Within ωB97X-D3(BJ), the gas-phase abstraction Ru(CH2CHCHCH2)(PhEt) + CH3 → Ru(cyclo[C(CHCH3)CHCHCHCHCH])(CH2CHCHCH2) + CH4 (PhEt: ethylbenzene) is found to have an activation entropy at 298 K and 1 bar relative to the separated reactants on the doublet surface of -139.1 J/(mol K) and a zero-point energy correction to the activation enthalpy from separated reactants (doublet pathway) of -3.5 kJ mol⁻¹.
Ru substituting for Ge in rutile germanium oxide (most stable geometry for each charge state) was studied in HSE06 (remark: the supercell may bias an open shell's anisotropy; not checked against measurements), where its formation energy relative to the unstrained crystal at -1.5% hydrostatic volume strain, charge +1, Fermi energy at the valence band edge equals 99 meV, its formation energy relative to the unstrained crystal at +1.5% hydrostatic volume strain, charge +1, Fermi energy at the valence band edge equals -95 meV, its formation energy at -2% (001) biaxial strain relative to the unstrained crystal, charge state +1, Fermi level at the valence band maximum equals 135 meV, its formation energy at +2% (001) biaxial strain relative to the unstrained crystal, charge state +1, Fermi level at the valence band maximum equals -126 meV, its formation energy relative to the unstrained crystal at -1% strain under [100] uniaxial stress, charge +1, Fermi energy at the valence band edge equals 10 meV and its formation energy relative to the unstrained crystal at +1% strain under [100] uniaxial stress, charge +1, Fermi energy at the valence band edge equals -26 meV.
Within r²SCAN+rVV10, initially bare rutile TiO2(110), after replacing 2.6 O per nm² by 2 Br each (1.15 nm² cell) (remark: a rebuilt layer, which a real surface needn't reach; from a provisional projection; sensitive to the slab's thickness) is found to have an average ICOHP of the Br-Ti bonds for added Br coordinated to 2 Ti of -2.58 eV and a mean ICOBI per Br–Ti bond, added Br with 2 Ti neighbors of 0.50.
the electron-induced ion-pair dissociation of gaseous Ir(SiH3)(CO)3 into CO⁺ and Ir(SiH3)(CO)2⁻ was studied in CCSD(T)//ωB97X-D3(BJ) (remark: not checked against measurements), where its reaction threshold energy from thermochemistry at 0 K equals 13.79 eV.
the reaction C2* → 2 C* on Sc/Si-terminated ScSi(010) (axes c < a < b) was studied in optB88-vdW//rev-vdW-DF2 (remark: the same calculation in rev-vdW-DF2 missed its lab check), where its barrier height from the adsorbed reactant to the transition state equals 2.50 eV.
A Zn atom (bonded to 4 O; 3.74 Å from the defect) at an O vacancy holding two H (charge +2; as one H on metal and a hydroxyl; the missing O was bonded to 1 In, 1 Ga and 1 Zn; nearest metals Ga at 1.8 Å, Zn at 2.1 Å, In at 2.1 Å, Ga at 3.0 Å and Zn at 3.6 Å) in amorphous In-Ga-Zn oxide (In:Ga:Zn = 2:1:1) was studied in HSE06 on r²SCAN geometries (remark: such values missed their lab check; a learned potential made the glass; includes a lasting rearrangement of the glass), where its zinc-67 quadrupolar coupling C_Q equals 26.5 MHz.
Within HSE06, an O vacancy (charge +1; the missing O was bonded to 2 In and 2 Zn; nearest metals Zn at 1.9 Å, In at 2.0 Å, In at 2.5 Å, Zn at 3.0 Å and Ga at 3.4 Å) in amorphous In-Ga-Zn-O (In:Ga:Zn = 1:1:2) (remark: not checked against measurements; a learned potential made the glass) is found to have an energy relative to the average of the two neighboring charge states (positive if this form is never stable) of 0.46 eV.
Within LAK on r²SCAN geometries, an O atom (bonded to 2 In and 1 Zn; 3.71 Å from the defect) at interstitial H (charge -1; as H on metal; nearest metals Zn at 1.8 Å, In at 1.9 Å, Zn at 2.5 Å, Ga at 2.8 Å and In at 3.1 Å) in underdense amorphous InGaZnO4 of density 5.53 g/cm³ (remark: such values missed their lab check; a learned potential made the glass; usually not the lowest form at this charge) is found to have a C_Q (e²qQ/h) of ¹⁷O of 3.49 MHz.
Within LDA on r²SCAN geometries, the (10-10) inversion domain boundary with the IDB* structure in BeO (beryllia) (#186) (ε⊥ = −3% (tension positive), energies as enthalpies at the resulting constant normal stress) (remark: not checked against measurements) is found to have a fault energy per unit area of 281 mJ/m².
Within PBEsol, F_O in an amorphous-ZrO2 stack between TiN(001) electrodes carrying 5.2×10¹⁴ additional O per cm² (site coordinated to 1 Ti and 2 Zr, 1.9 Å from the electrode's surface plane at interface 1, 8.6×10¹³ cm⁻²) (remark: one site in one model) is found to have a ΔN_Bader of the electrode due to the defect (positive for electrons gained) of 0.31 and a QTAIM atomic charge of F of -0.78 e.
Within r²SCAN-D4//ωB97X-D3(BJ), the gas-phase ion-pair dissociation e⁻ + SiHBr2 → SiHBr⁺ + Br⁻ + e⁻ (remark: not checked against measurements) is found to have a reaction threshold energy from thermochemistry at 0 K of 8.43 eV.
vacancy-compensated Sr-doped Pca2₁ Hf0.5Zr0.5O2, Sr on 3.12% of cation sites and vacancies on 1.56% of O sites ((001) layer strained biaxially by +3%, random alloy modelled by a single Zr16Hf15SrO63 SQS, no domain walls, long axis as 1 and polarization direction as 3, fluorite taken as the nonpolar reference) was studied in PBEsol (remark: not checked against measurements), where its e33 piezoelectric coefficient equals -2.60 C/m2, its e31 piezoelectric coefficient equals -4.35 C/m2, its e32 piezoelectric coefficient equals -2.66 C/m2, its e15 piezoelectric coefficient equals -0.85 C/m2 and its e24 piezoelectric coefficient equals 0.23 C/m2.
The model's 3 Ti atoms bonded to three Al, two O and one C in the electrode in a stack of amorphous HfO2 capacitor with Ti3AlC(001) electrodes was studied in PBEsol on r²SCAN geometries (remark: atoms' shifts narrowly missed their lab check; one small model of the interface; the stack's own moments are left out), where its mean initial-state Ti 2p BE shift vs. the mean BE inside the electrode equals 0.83 eV, its min. initial-state Ti 2p BE shift vs. the mean BE inside the electrode equals 0.74 eV and its maximum initial-state Ti 2p core-level shift relative to the mean line inside the electrode equals 0.90 eV.
Within PBEsol, the band of the umbrella of SiH3 bonded to N (mixed with the antisymmetric deformation of SiH3 bonded to N; one mode per cell) at the reacting site after the step N-H* + SiH3(NiPr2) → N-SiH3* + HNiPr2 on β-Si3N4(0001) (NH2: 6.0 nm⁻², NH: 6.0 nm⁻²) (cell covering 1.5 square nanometres) (remark: not checked against measurements; the product may have lower forms; rough, from few k-points) is found to have an infrared band strength per cell, summed over the two in-plane axes of 210 km/mol.
An Al atom (bonded to H and 2 C, and to 3 Rh of the surface) of intact adsorbed AlHMe2 on bare Rh(111) (coverage 1.01 per nm²) was studied in PBEsol ΔSCF on r²SCAN+rVV10 geometries (remark: its lab check passed, but had no case like this; its calibration, in a metal, may not carry over; at best metastable, as a reacted form is lower), where its Al 2p3/2 BE (vs. EF, one-point calibration to experiment) equals 72.74 eV.
Within r²SCAN (VASP), S on Si's site at the triple Shockley stacking fault (5,3) on (0001) in SiC (P63mc) (4H polytype, Zhdanov numbers counted towards the Si face, charge 0) is found to have a Q_Bader(S), site nearest the fault plane of 0.1 e, a closest sulfur–carbon contact at the position nearest the plane of the fault of 1.802 Å, an off-center displacement of S at the site closest to the fault plane of 0.54 Å, a QTAIM charge of S at a site remote from the fault of 0.3 e, a shortest S–C bond length far from the fault of 1.805 Å and a S off-site displacement (far from the fault plane) of 0.25 Å.
Within DD-PBE0 + transition-state theory with r²SCAN prefactors, interstitial hydrogen in amorphous Ga2O3 (realization no. 6 of the 180-atom cell) (remark: a learned potential made the glass; the activation energy is too high, to judge by measurements) is found to have a log₁₀ D_eff (cm² s⁻¹) at 100 °C, accounting for trapping in charge state -1, with the Fermi level at the conduction-band minimum of -33.3, a log₁₀ D_eff (cm² s⁻¹) at 200 °C, accounting for trapping in charge state -1, with the Fermi level at the conduction-band minimum of -26.6, a log₁₀ D_eff (cm² s⁻¹) at 300 °C, accounting for trapping in charge state -1, with the Fermi level at the conduction-band minimum of -22.3 and a log₁₀ D_eff (cm² s⁻¹) at 400 °C, accounting for trapping in charge state -1, with the Fermi level at the conduction-band minimum of -19.2.
The etch step (*O)2Si(CH3)2 + HCl(g) → (*O)2SiCl(CH3) + CH4(g) (HCl replacing CH3) on amorphous SiO2 with 4.1 Si-CH3 per nm² (at the Si that starts bonded to O at 1.64, O at 1.65, C at 1.84 and C at 1.85 Å, whose 1.84 Å bond breaks, 1.45 nm² cell) was studied in r²SCAN+rVV10 (remark: not checked against measurements; one patch of a glass that a learned potential made; one site of one small amorphous model), where its ΔE_ads prior to reaction (< 0 when bound) equals -0.32 eV.
Within transition-state theory on r²SCAN+rVV10, bis(ethylcyclopentadienyl)ruthenium adsorbed on unpassivated a-Al2O3 slab without adsorbates (cell footprint 1.11 nm²) (remark: includes a rearrangement of the surface; one patch of a glass that a learned potential made) is found to have an Arrhenius Ea for molecular desorption at 250 °C of 1.50 eV, a log10 of the attempt frequency for molecular desorption in s⁻¹ at 250 °C of 18.4, a log10 of the rate constant for non-dissociative desorption in s⁻¹ at 150 °C of 0.5, a log10 of the rate constant for non-dissociative desorption in s⁻¹ at 250 °C of 4.0, a log10 of the rate constant for non-dissociative desorption in s⁻¹ at 350 °C of 6.3 and a log10 of the rate constant for non-dissociative desorption in s⁻¹ at 450 °C of 7.9.
Within PBE0-D3(BJ), the gas-phase reaction InCl2(NMe2) → InCl2 + NMe2 is found to have an interatomic distance from indium to the nitrogen atom of the leaving ligand in the reactant of 1.985 Å, a sum of Wiberg-Mayer bond orders to the leaving ligand of 0.94, a relaxed force constant of the breaking bond of 335 N/m, a Σq_Bader over the atoms of the leaving ligand, reactant state of -0.46 e and an electronic dissociation energy to frozen fragments of 229 kJ mol⁻¹.
In-doped ZnO (P63mc, 2.08% of Zn sites substituted, 8.8×10²⁰ cm⁻³) (periodic charge-neutral doping, pristine r2SCAN lattice constants, SOC not included) was studied in LAK on r²SCAN geometries (remark: the same calculation in HSE06 missed its lab check), where its εF − εv equals 2.370 eV, its doping-induced increase in optical bandgap equals 1.024 eV, its optical effective mass of electrons m*_opt equals 0.445 m0 and its unscreened plasma frequency equals 1.65 eV.
Within LDA on r²SCAN+rVV10 geometries, La substituting for Zr at the 180° domain wall on (100) in ferroelectric orthorhombic (Pca2_1) ZrO2 (with the tetragonal pattern reversed and the polar layers in register, charge -1, defect at (0, 0, 0) of the non-polar parent's cell, one defect per 51 Å² of wall) (remark: not checked against measurements; uncorrected for its images' field, which can attract the wall) is found to have a defect-to-DW binding energy (positive means attraction) of 0.359 eV and an absolute value of the defect energy difference between the two domains of 0.001 eV.
The recoil ejection of O from the surface of (110)-oriented tungsten with 7.1 × 10¹⁴ oxygen atoms/cm² added to its bare surface (T = 0 K, cell area A = 0.85 nm², outward recoil ⊥ surface, outermost O bound to 3 substrate W atoms) was studied in r²SCAN molecular dynamics (remark: this method missed its lab check on differences between elements' cohesive energies), where its threshold recoil energy Eth equals 7.54 eV and its ratio of the recoil energy threshold to the removal energy with atoms held fixed equals 1.02.
SnCl4 adsorbed on bare Si(100), with buckled dimers (p(2×2)) (coverage 0.85 per nm², intact) was studied in r²SCAN+rVV10 (remark: partly dissociated, with a bond stretched by over 18%; at best metastable, as a reacted form is lower in r2SCAN+rVV10), where its shortest bond length between an Cl atom of the adsorbate and an Si atom of the surface equals 2.16 Å and its largest adsorption-induced change in Sn-Cl bond length equals 0.606 Å.